crystal	space group	theory	result
tantalum rhodium germanide (Ta2Rh3Ge)	P63/mmc, No. 194	r²SCAN	density ρ 13.55 g cm⁻³; E_compound − E_competing phases 181 meV/atom; cohesive energy Ec 6.46 eV atom⁻¹; electronic DOS g(EF) 0.60 per eV per atom
CaUO2(SeO3)2	P-1	the Bethe-Salpeter equation (on r2SCAN's bands)	lowest singlet exciton binding energy from the Bethe–Salpeter equation 1.568 eV; singlet–triplet exchange splitting of the lowest exciton 925.0 meV; f_osc (first bright exciton, optimal polarization) 0.4 per nm³; total oscillator strength f_tot of the first bright exciton 0.13 per nm³; offset above S1 of the lowest singlet exciton that is not optically dark 585 meV; energy of the first bright exciton relative to the lowest singlet exciton 585 meV
potassium zinc sulfide (K2Zn3S4)	P2/c, No. 13	Meep, on r2SCAN with the gap of HSE06	extinction ratio of the wire-grid polariser at a wavelength of 248 nm 8.3 dB; transmission of the wire grid at 248 nm 73 %
MgB4	Pnma	HSE06	calculated direct gap Eg^dir 1.10 eV